Calculations on interstitial H in amorphous InGaZnO4 (168-atom sample no. 1) with DD-PBE0 + transition-state theory with r2SCAN prefactors (remark: a learned potential made the glass; the activation energy is too high, to judge by measurements; the highest saddle's energy is only estimated) yield a base-10 logarithm of the defect diffusivity in cm²/s at 100 °C in the +1 charge state of -18.9, a base-10 logarithm of the defect diffusivity in cm²/s at 200 °C in the +1 charge state of -14.9, a base-10 logarithm of the defect diffusivity in cm²/s at 300 °C in the +1 charge state of -12.3 and a base-10 logarithm of the defect diffusivity in cm²/s at 400 °C in the +1 charge state of -10.5.